Computed values

Formula & Symmetry & Theory & Mixing energy relative to NaRhSe2 and NaInSe2 in the R-3m structure [meV per atom] \\
\hline
Na2InRhSe4 & P2/m & DFT-PBEsol & 16.95 \\